At the r²SCAN level, Al diffusion along the Σ13 (431)[-111] symmetric tilt grain boundary in fcc Cu (remark: this method missed its lab check) shows an E_segr vs the solute in its ground-state site in bulk Cu (<0 = bound) of -0.18 eV.